intermetallic Sr2ZnHg2Al (space group P-6m2, hexagonal)
functional: SG4
remark: doubtful: the cell and its end members may not have kept one structure
energy of mixing from Sr2Zn3Al and Sr2Hg3Al in the P-6m2 structure: -22.05 meV/atom